DFT results

Compound & Space group & Case & Method & Electron effective mass [electron masses] \\
\hline
rhombohedral LiSbTe₂ & R-3m, no. 166 & - & LDA & 0.14 \\
monoclinic Al₂Ag₂SeS₃ & C2, no. 5 & -3% biaxial strain in the (001) plane & PBEsol & 0.19 \\